Formula, Symmetry, Functional, Remark, Result
NiGa4, I4/mmm, r²SCAN, without LO-TO splitting, highest phonon wavenumber at q = 0 (without LO–TO splitting) 244 cm-1
HgIn, R-3m, MS2, -, DOS near EF (about ±0.2 eV) 0.398 states/eV per atom; Fermi velocity averaged over the Fermi surface 13.45 10⁵ m/s